DFT results

We ran DFT-HSE06 on Sc on Hf's site in HfO2 [Pca21] (charge +1, spin 1, about C1 symmetry, nucleus: Hf with 7 O at 2.09 to 2.22 Å, 2.14 Å from the atom with the most spin) (remark: a lower, rearranged state exists; the electron may be partly the host's own; the isotropic part lacks core polarization) and found that its principal component of A(¹⁷⁷Hf) with the smallest absolute value is -9.88 MHz, its hafnium-177 hyperfine interaction tensor eigenvalue with the middle absolute value is -10.2 MHz and its ¹⁷⁷Hf A-tensor eigenvalue of largest magnitude is -11.3 MHz.